Calculated properties

Al4S2TeSe3 (P1)
functional: HSE
remark: doubtful: it includes the strain energy of another functional's geometry
excess enthalpy over a mechanical mixture of Imm2 Al2SSe2 and Imm2 Al2STe2: 9.986 meV/atom